{"compound": "Li2MnTeO6", "space_group": "#163", "method": "r²SCAN+U, at 300 K with vibrations", "vibrationally corrected r²SCAN+U equilibrium volume at 300 K [Å3/atom]": 10.51}